Simulation summary

When SrAgCu [P-6m2] is calculated with GGA-PBEsol, the lowest zone-centre optic mode frequency (negative when imaginary) is 94.72 1/cm.
When CaAg3In [I4mm] is calculated with GGA-PBEsol, the lowest zone-centre optic mode frequency (negative when imaginary) is 78.30 1/cm.
We ran MEAM (force field) on V2Pd3 [Cmcm] and found that its lowest zone-centre optic mode frequency (negative when imaginary) is 107.7 1/cm.
We ran GGA-PBEsol on YSc2N3 [P21/m] and found that its lowest zone-centre optic mode frequency (negative when imaginary) is 144.8 1/cm.
When Rh2NiGa3 [P4/mmm] is calculated with GGA-PBEsol, the lowest zone-centre optic mode frequency (negative when imaginary) is 83.59 1/cm.
We ran PET-OMAD-S (machine-learned potential) on Y2ScAu [Imm2] and found that its lowest zone-centre optic mode frequency (negative when imaginary) is 51.88 1/cm.
When FeCo3 [I4/mmm] is calculated with GGA-PBEsol, the lowest zone-centre optic mode frequency (negative when imaginary) is 152.8 1/cm.
When CaMgSbI [R-3m] is calculated with rVV10, the lowest zone-centre optic mode frequency (negative when imaginary) is 35.74 1/cm.
We ran GGA-PBEsol on MgPb2SnSe4 [C2/m] and found that its lowest zone-centre optic mode frequency (negative when imaginary) is 48.68 1/cm.
We ran MACE-MPA-0 (machine-learned potential) on Fe2AgAl3 [P4/mmm] and found that its lowest zone-centre optic mode frequency (negative when imaginary) is 77.24 1/cm.
We ran GGA-PBEsol on IrPdCuGa [F-43m] and found that its lowest zone-centre optic mode frequency (negative when imaginary) is 147.5 1/cm.
We ran GGA-PBEsol on Pt2AuZn3 [P4/mmm] and found that its lowest zone-centre optic mode frequency (negative when imaginary) is 48.01 1/cm.